Simulation summary

Crystal, Space group, Case, Theory, Result
VSnSe₄, "P3̄m1, #164", -, PBE+D3(BJ), density of states N(E) averaged over approximately EF ± 0.4 eV 0.482 states/eV per atom; degree of spin polarisation around EF 69.63 %; highest spin magnetic moment among all atomic sites 1.329 Bohr magnetons
Hf2Ti6CN3, C2/m, -3% uniaxial strain along [100], r2SCAN, density of states N(E) averaged over approximately EF ± 0.4 eV 0.483 states/eV per atom; energy difference ΔE with respect to the unstrained lattice 7.971 meV per atom; tension-positive uniaxial stress -6.612 GPa
Ti4CN3, Pmmm, at 3 GPa, r2SCAN, density of states N(E) averaged over approximately EF ± 0.4 eV 0.356 states/eV per atom
PdNiGe2, P21/c, +3% biaxial strain in the (001) plane, PBE, density of states N(E) averaged over approximately EF ± 0.4 eV 0.364 states/eV per atom; energy difference ΔE with respect to the unstrained lattice 11.78 meV per atom; direction-averaged in-plane stress σip (positive for tension) 3.885 GPa